Calculations on a CaMg2N2(0001)/InSe(0001) (P-6m2) stack with r2SCAN+rVV10 yield an interface separation energy of 0.41 J/m2, a shortest nearest-neighbour distance across the interface of 2.98 Å and an interface dipole of -1.09 eV.
With r2SCAN+rVV10, we obtain for a Rb2S(110)/ZrSe3(001) stack an interface separation energy of 0.37 J/m2, a shortest nearest-neighbour distance across the interface of 3.48 Å and an interface dipole of -1.20 eV.